* tetragonal ordered Ba0.5Sr0.5F2 (P4/nmm, #129), +1% biaxial (001) strain at constant perpendicular cell length: PBEsol (remark: without LO-TO splitting) highest phonon wavenumber at q = 0 (without LO–TO splitting) 344 1/cm
* Cd4ZnSe5 (I-4m2), +0.8% uniaxial strain along [001]: r2SCAN directionally averaged hole effective mass (harmonic mean) 0.239 m_0, E_strained − E_unstrained 0.165 meV/atom, uniaxial stress (tension positive) 0.262 GPa
* rhombohedral ordered RuSi0.25Ge0.75 (R3, #146): SevenNet-l3i5 (machine-learned potential) minimum optical phonon frequency ω_min at the Γ point (imaginary modes negative) 93.10 1/cm
* Sc2GaN3 (P4/mmm), on the lattice of Sc2AlN3: PBEsol (remark: doubtful: the gap is so narrow that the bands may be crossed or inverted) theoretical energy gap 0.09 eV
* NaSbBr2Cl2 (Pm), +2% biaxial strain in the (100) plane: PET-MAD-S 1.6+D3(BJ) (machine-learned potential) E_strained − E_unstrained 2.543 meV/atom, ⟨σ∥⟩ (tension positive) 0.667 GPa
* monoclinic HfGeSiO6 (P2, #3): r2SCAN crystallographic density Dx 3.864 g/cc, average nearest-neighbor distance ⟨dNN⟩ 1.689 angstrom, a-axis length 5.314 angstrom, lattice constant b 6.090 angstrom, cell length c 5.606 angstrom, cell angle beta (conventional cell) 117.3 degrees
* LiBr, sheet, +0.8% biaxial strain in its plane: PBEsol (remark: without LO-TO splitting) highest phonon wavenumber at q = 0 (without LO–TO splitting) 327 1/cm
* orthorhombic FeCoMnNi (Pmmm, #47), uniaxial [100] strain of -1%: MEAM (force field) E_strained − E_unstrained 0.442 meV/atom, uniaxial stress (tension positive) -1.216 GPa
* VPtSe2Te2 (P2/m), on the lattice of WPtSe2Te2: PW91 D(E) averaged from about 0.2 eV below to about 0.2 eV above EF 0.523 states/eV per atom, DOS spin polarization near EF 40.81 %, maximum site-projected spin moment 1.470 μ_B
* AuCdIn8 (C222): PBEsol cell volume per atom 24.8 Å³/atom
* RbYOTe (Pmm2), -2.25% biaxial strain in the (001) plane: PBE (remark: without LO-TO splitting) highest phonon wavenumber at q = 0 (without LO–TO splitting) 386 1/cm
* monoclinic VNbAs2Cl2 (P2/m, #10), +3% biaxial (010) strain at constant perpendicular cell length: r2SCAN (remark: doubtful: the average over energy may be far from the value at the Fermi level itself, and can even change the other way) D(E) averaged from about 0.4 eV below to about 0.4 eV above EF 0.342 states/eV per atom